DFT results

Q: What does LAK on r2SCAN geometries give for a Zn atom (neighbours O at 1.88, 1.90 and 1.92 Å; nearest metal Ga at 3.08 Å; 2.07 Å from the defect) at an O vacancy with one H 2.1 Å away (charge 0; as H on metal; the missing O was bonded to 1 Ga and 3 Zn; the metals nearest to the vacant site are Ga at 1.7 Å, Zn at 2.1 Å, Zn at 2.4 Å, Zn at 2.4 Å and Zn at 3.3 Å) in a-GaZnO (Ga:Zn = 1:2) (remark: a learned potential made the glass; it may ionize in a larger cell; this form is never the stable one in HSE06)?
A: The s-orbital spin population in the atom's PAW sphere is 0.000 electrons, the p-electron spin moment of the atom within its PAW sphere is 0.004 electrons and the n_d↑ − n_d↓ in the atom's PAW sphere is 0.012 electrons.

Task: estimate the r2SCAN on HSE06 geometries result for a sulfur-on-oxygen substitution (S_{O}) in monoclinic ZrO2 (charge +3, spin 1/2, on the O site with 3 Zr at a mean 2.09 Å, about C1 symmetry, nucleus: Zr with 7 O at 2.02 to 2.38 Å, 3.46 Å from the atom with the most spin) (remark: this charge is never the stable one; the isotropic part is numerically unsure by about 3 MHz; the isotropic part lacks core polarization; in a test radical the isotropic part was over 25% off the all-electron value).
Answer: isotropic component of the ⁹¹Zr hyperfine tensor -5.74 MHz

Q: What does PBEsol on HSE06 geometries give for the yttrium–scandium complex (Y_{Al}–Sc_{Al}) in AlN (charge -1, spin 1/2, about C1 symmetry, nucleus: Al with 4 N at 1.83 to 1.91 Å, 3.13 Å from the atom with the most spin) (remark: the isotropic part lacks core polarization)?
A: The isotropic component of the aluminum-27 hyperfine interaction is 26.3 MHz and the axial part b of the aluminum-27 hyperfine interaction (A∥ = A_iso + 2b) is 0.72 MHz.

Task: estimate the DD-PBE0 on HSE06 geometries result for Ag on Si's site in 4H-SiC [P63mc] (4H polytype, charge -1, spin 1, on the hexagonal site of Si, about C3v symmetry, nucleus: Si with 4 C at 1.84 to 1.90 Å, 1.84 Å from the atom with the most spin, mean of 6 alike).
Answer: Voronoi atomic spin population ρ 0.016 electrons

Task: estimate the PBEsol ΔSCF on r2SCAN+rVV10 geometries result for a Br atom (in BrH2Si; bonded to Si, and to Cu of the surface) of reacted SiH2Br2 (split into BrH2Si (on Cu) and Br (on Cu)) on bare Cu(111) slab (surface coverage 1.14 nm⁻²) (remark: its lab check passed, but had no case like this; other products may be lower).
Answer: Br 3d5/2 core-level binding energy (CLBE, Fermi-level reference, aligned to one measured peak) 69.10 eV

Task: estimate the rev-vdW-DF2//r2SCAN+rVV10 result for the reaction WCl5 → WCl4* + Cl* (dissociative adsorption) on clean (0001) surface of Re (1.05 nm² surface cell) (remark: r2SCAN+rVV10 missed its lab check on barriers; a barrierless path may exist; a lower path may exist).
Answer: ΔE‡ (from the adsorbed state) 0.04 eV, E_TS relative to separated reactants -4.42 eV and reverse activation energy 0.16 eV

Task: estimate the r2SCAN result for cleavage on the (10-11) plane of VSi2 [P6222] (C40 structure, a corrugated cut whose sides interlock by 0.03 Å, with Si outermost on both sides) (remark: not checked against measurements; r2SCAN probably overstates the clean faces' magnetism).
Answer: ideal work of separation to form two surfaces relaxed with (1×1) periodicity 4.28 J m⁻²

Q: What does HSE06 give for interstitial hydrogen close to the interface of o-HfO2(100) with amorphous SiO2 (depth of 0.9 Å in amorphous SiO2 from interface 1, 1 O neighbor(s) in charge state +1, 1 Si neighbor(s) in charge state -1) (remark: one site in one model; this method missed its lab check)?
A: The E(+1/-1) − E_v, orthorhombic HfO2 is 4.01 eV, the depth of the (+1/-1) trap level below the conduction band edge of orthorhombic HfO2 is 2.02 eV, the (+1/-1) charge transition level above the a-SiO2 VBM is 4.56 eV and the energy from the +1/-1 transition level up to the amorphous SiO2 CBM is 2.91 eV.

Task: estimate the r2SCAN+rVV10 result for one CH4 molecule in amorphous GeSe2 (at one cell's bottleneck, centred 2.13 Å from the nearest atom of the undisturbed glass, closest contact H to Se 2.56 Å) (remark: not checked against measurements; a learned potential made the glass).
Answer: bottleneck energy of the easiest permeation path through the glass, relative to the permeant in vacuum 0.84 eV, diffusion barrier (highest point on the lowest-barrier path through the glass, relative to the lowest-energy site) 1.07 eV and zero-point energy correction to the permeation barrier 0.08 eV

Q: What does LAK on r2SCAN geometries give for an O atom (neighbours Ga at 1.82 Å (which has 4 O), Ga at 1.88 Å (4 O), Zn at 2.03 Å (5 O); 3.13 Å from the defect) at an O vacancy (charge 0; the missing O was bonded to 2 Ga and 1 Zn; nearest metals Ga at 1.6 Å, Ga at 1.9 Å, Zn at 2.6 Å, Ga at 3.0 Å and Ga at 3.1 Å) in In-Ga-Zn oxide (amorphous, 1:2:1 metal atomic ratio) (remark: such values missed their lab check; a learned potential made the glass)?
A: The ¹⁷O C_Q is 5.60 MHz and the quadrupole asymmetry parameter η is 0.08.

Q: What does r2SCAN give for zirconium at the (11-22)[1-100] symmetric tilt grain boundary in hcp ruthenium (Ru substitutional site, 1.2 Å off the boundary plane, 1 solute/0.95 nm²) (remark: this method missed its lab check)?
A: The E_seg relative to a substitutional site in bulk Ru (negative if bound) is -0.29 eV.

Q: What does harmonic transition-state theory on RPBE//rev-vdW-DF2 give for the reaction Rh(cod)(Cp)* + H* → Rh(cod)* + CpH* on Rh(211) precovered with 11.2 H per nm² (1.78 nm² cell, cod: 1,5-cyclooctadiene) (remark: an adsorbate's ring lies on the surface, and has nearly left its metal; the barrier may be too high, as the path starts above the reactants' lowest state; the barrier may be too low, as DFT didn't follow the whole path; DFT didn't follow the whole path; may be too fast, as any rise to the separated fragments isn't counted)?
A: The log10 of the forward rate constant in s⁻¹ at 200 °C, per site at unit coverages is -8.1, the log10 of the forward rate constant in s⁻¹ at 300 °C, per site at unit coverages is -4.5 and the log10 of the forward rate constant in s⁻¹ at 400 °C, per site at unit coverages is -2.0.

Q: What does r2SCAN give for an O atom (bonded to 2 In and 1 Ga; 3.02 Å from the defect) at an O vacancy (charge +2; the missing O was bonded to 3 In and 1 Ga; nearest metals In at 2.3 Å, Ga at 2.4 Å, In at 2.6 Å, In at 2.8 Å and In at 3.8 Å) in a-InGaO (In:Ga = 1:1) (remark: such values missed their lab check; a learned potential made the glass)?
A: The ¹⁷O C_Q is 4.99 MHz and the quadrupole asymmetry parameter η is 0.50.

Q: What does ωB97X-D3(BJ) give for the reactant complex of the gas-phase ligand exchange Ni(Me-amd)2 + BH3 → NiH(Me-amd) + BH2N(C(CH3)(NCH3))(CH3) (singlet; Me-amd: N,N'-dimethylacetamidinate) (remark: spin-contaminated)?
A: The length of the Ni–N bond that is cleaved in the reaction is 1.92 Å, the bond order (Mayer) of the Ni–N bond broken on going from reactants to products is 1.06, the length of the B–H bond that is cleaved in the reaction is 1.22 Å, the bond order (Mayer) of the B–H bond broken on going from reactants to products is 0.94, the Ni-H internuclear distance for the bond formed in going from reactants to products is 2.85 Å and the MBO of the Ni–H bond that forms in the reaction is 0.00.

Task: estimate the PBEsol result for Ni solute substituting for Ag at the edge dislocation with Burgers vector 1/2⟨110⟩ in Ag [Fm-3m] (slip vector 1/2⟨110⟩ on (111), line sense along ⟨112⟩, one defect per 9.9 Å of dislocation length).
Answer: Ni nearest-neighbour distance at the dislocation core 2.64 Å, net charge of Ni at the dislocation core from Löwdin population analysis 0.04 e, distance of the lowest-energy site from the dislocation core centre 5.5 Å and excess Voronoi volume of its most stable site in the clean dislocation core -2.0 %

Q: What does r2SCAN-D4/SMD//B3LYP-D4 give for the aqueous cleavage of the Si-H bond of Si(SiH3)2(OH)-H (a cluster model of silicon) by OH⁻ (3 further explicit waters, etchant at 1 mol/L, an alternative to the lowest path found, associative path) (remark: this method missed its lab check; rough, as a constrained structure stands in for a saddle)?
A: The activation free energy at 25 °C (largest rise from the reactants or any earlier minimum) is 47.0 kJ/mol.